At the PET-OMat-S (machine-learned potential) level, manganese selenide (MnSe) (space group R-3m) (under 2 GPa) shows a Γ-point frequency of the computational cell's topmost phonon branch of 173.8 1/cm.
At the SevenNet-0 (machine-learned potential) level, Co4InBi (space group P-6m2) (remark: without LO-TO splitting) shows a top zone-centre optical mode of 204 1/cm.
According to GGA-PBEsol, SmPd2Al2 (space group I4/mmm) (on the lattice of SmPd2Ga2) has a mean density of states in a window of roughly ±0.2 eV centred on EF of 2.327 states/eV per atom, a spin polarization around the Fermi energy of 70.89 % and a largest atomic spin magnetic moment of 5.598 μB.
According to PET-OMat-S (machine-learned potential), CoPd3Si4 (space group Pm) has a cell volume per atom of 14.2 Å^3/atom.
According to SevenNet-0 (machine-learned potential), CuZnO2 (space group P-4m2) (remark: without LO-TO splitting) has a top zone-centre optical mode of 451 1/cm.
According to PET-OMAD-S (machine-learned potential), Hg2SSe (space group P-4m2) (remark: without LO-TO splitting) has a top zone-centre optical mode of 226 1/cm.
At the GGA-PBE level, Zr8CN7 (space group C2/m) shows an enthalpy of formation of -1.65 eV atom⁻¹.
At the MACE-MPA-0 (machine-learned potential) level, TaHfN (space group P4/nmm) shows an enthalpy of formation of -0.81 eV atom⁻¹.